First-principles data

Compound, Space group, Functional, DOS at the Fermi level [per eV per atom]
CaRh3B2, P6/mmm, DFT (r2SCAN), 0.18
Sc₄GaTe₂Se, P2/m, DFT (r2SCAN), 0.38
Rh₅ZnB₂, Immm, DFT (r2SCAN), 0.68
Cr3NiSb4, P-3m1, DFT (r2SCAN), 0.25
Nb6Ru5Cu, Immm, DFT (r2SCAN), 0.90
YbMnGe, Pnma, DFT (r2SCAN), 0.61
IrPdAl₂, Fm3̄m, DFT (r2SCAN), 0.40
La6As3Se2S, C2/m, r2SCAN+rVV10, 0.39